Simulation summary

Calculations on the reaction O-GeH3* + O3 → O-GeH2(OOOH)* (oxidant's insertion; following O-H* + Ge2H6 → O-GeH3* + GeH4; the grafted Ge is bonded to one O of the surface; GeH3 = germyl) on hydroxylated α-cristobalite SiO2(101) with 4.9 single silanols per nm² (1.63 nm² cell) with r2SCAN+rVV10 yield a qB(reacting Ge, TS) of 1.61 e and a qB(reacting H, TS) of -0.12 e.